Calculated properties

1. HoAl3 [No. 221]: RPBE E_ads(H) from RPBE -0.26 eV
2. (001)-oriented Hf4Bi3Te surface [No. 59]: RPBE E_ads(H) from RPBE -0.45 eV, energy of adsorption of OH (GGA-RPBE) 0.63 eV, E_ads(H) − E_ads(OH) (RPBE) -1.08 eV
3. Ba3Ag4Au4 [Immm], (114) surface: RPBE E_ads(H) from RPBE 0.00 eV
4. (10-10)-oriented Ti2SiC surface [No. 194]: RPBE E_ads(H) from RPBE 0.03 eV
5. Ta4InC2 [No. 63]: RPBE E_ads(H) from RPBE -0.96 eV
6. (011)-oriented MnP-type PtGe surface: RPBE E_ads(H) from RPBE -0.03 eV, E_ads(S) from RPBE 0.025 eV, DFT-RPBE ΔΔE_ads(H − S) -0.05 eV
7. (001)-oriented Ti2NbO5 surface [No. 12]: RPBE E_ads(H) from RPBE 0.082 eV
8. Pd4ZnAl3 [No. 166]: RPBE E_ads(H) from RPBE 0.08 eV
9. CaIn2Bi [No. 123]: RPBE (remark: +0.53 eV on another face) E_ads(H) from RPBE 0.32 eV
10. Nb2C [No. 164]: RPBE (remark: −1.11 eV on another face) E_ads(H) from RPBE -1.31 eV
11. (0001)-oriented Li2Cu3Zn surface [No. 166]: RPBE (remark: relaxed again to a volume 8% larger than its try's) E_ads(H) from RPBE -0.154 eV, energy of adsorption of CO (GGA-RPBE) -0.60 eV, E_ads(H) − E_ads(CO) (RPBE) 0.45 eV
12. (101)-oriented Ta2Nb3C4 surface [No. 12], slab: large: RPBE E_ads(H) from RPBE -0.96 eV
13. (112)-oriented Mn3Fe3Ga2 surface [No. 115], slab: large: RPBE E_ads(H) from RPBE -0.73 eV
14. (31-1)-oriented Sc2Zr2N3 surface [No. 12]: RPBE E_ads(H) from RPBE -0.789 eV
15. (010)-oriented Hg2CdS3 surface [No. 9]: RPBE (remark: relaxed again to a volume 9% larger than its try's) E_ads(H) from RPBE 0.50 eV
16. (31-2)-oriented Mn4Fe2Ga3 surface [No. 12], slab: large: RPBE (remark: relaxed again to a b axis 14% shorter than its try's) E_ads(H) from RPBE -0.57 eV, E_ads(N) from RPBE -0.65 eV, DFT-RPBE ΔΔE_ads(H − N) 0.09 eV
17. (0001)-oriented TiPtAl surface [No. 194]: RPBE E_ads(H) from RPBE -0.135 eV
18. (110)-oriented AcPtAl surface [No. 198]: RPBE E_ads(H) from RPBE -0.504 eV, energy of adsorption of CO (GGA-RPBE) -1.03 eV, E_ads(H) − E_ads(CO) (RPBE) 0.52 eV
19. LaMg3Ag2 [No. 191]: RPBE E_ads(H) from RPBE -0.51 eV
20. Ba2RuO3 [Immm], (001) surface: RPBE E_ads(H) from RPBE 0.18 eV, energy of adsorption of CH3 (GGA-RPBE) 1.53 eV, E_ads(H) − E_ads(CH3) (RPBE) -1.35 eV
21. AcAu3Si [I4mm], (112) surface: RPBE E_ads(H) from RPBE -0.45 eV, energy of adsorption of OH (GGA-RPBE) -0.87 eV, E_ads(H) − E_ads(OH) (RPBE) 0.42 eV
22. (103)-oriented LaMg5Zn2 surface [No. 71]: RPBE E_ads(H) from RPBE -0.36 eV
23. LaHf4N6 [C2/m], (10-1) surface, slab: large: RPBE E_ads(H) from RPBE -0.236 eV
24. (001)-oriented Ga3AsTe3 surface [No. 8]: RPBE (remark: relaxed again to a volume 10% larger than its try's) E_ads(H) from RPBE 0.03 eV